First-principles data

With MACE-MPA-0 (machine-learned potential), we obtain for RhIrTi (P2/m, no. 10) (1/1 superlattice) a formation energy of -0.71 eV per atom.